Simulation summary

At the r2SCAN level, the (110) facet of CsNiO2 (cesium nickel oxide) (C2/m, No. 12) shows an ionization potential of 3.00 eV.
At the r2SCAN+rVV10 level, the (100) facet of Tl8S3I2 (C2/m, No. 12) shows an ionization potential of 5.39 eV.
At the r2SCAN level, the (210) surface of Ba2HgS3 (Pnma) shows an ionization potential of 4.50 eV.
According to r2SCAN+rVV10, the (102) facet of InGaN2 (indium gallium nitride) (I-42d, No. 122) has an ionization potential of 5.61 eV.
According to r2SCAN+U, the (001) facet of Rb3Mn2F7 (rubidium manganese fluoride) (I4/mmm, No. 139) has an ionization potential of 3.98 eV.
At the r2SCAN+rVV10 level, the (110) facet of CaPbSe2 (calcium lead selenide) (P4/mmm, No. 123) shows an ionization potential of 4.38 eV.
According to r2SCAN+rVV10, the (110) facet of Al2SbP (I-42d, No. 122) has an ionization potential of 5.50 eV.
According to r2SCAN+rVV10, the (110) facet of cadmium germanium diphosphide chalcopyrite has an ionization potential of 5.61 eV.
According to r2SCAN+rVV10, the (010) surface of Mg3Se2S (Cc) has an ionization potential of 6.41 eV.
According to r2SCAN, the (01-1) facet of Li2BiSe3 (lithium bismuth selenide) (P-1, No. 2) has an ionization potential of 5.26 eV.
At the r2SCAN level, the (100) surface of KH (Fm-3m) shows an ionization potential of 4.07 eV.
According to r2SCAN+rVV10, the (011) facet of Ba2AlSbS5 (Pnma, No. 62) has an ionization potential of 4.94 eV.
According to r2SCAN+rVV10, the (01-12) surface of AgTaF6 (R-3) has an ionization potential of 7.47 eV.
According to r2SCAN, the (101) surface of BiAsO4 (I41/a) has an ionization potential of 6.61 eV.
According to r2SCAN, the (10-14) facet of MgTiN2 (magnesium titanium nitride) (R-3m, No. 166) has an ionization potential of 4.31 eV.
According to r2SCAN, the (0001) facet of Ba3SrSn2O6 (barium strontium tin oxide) (P-3m1, No. 164) has an ionization potential of 3.63 eV.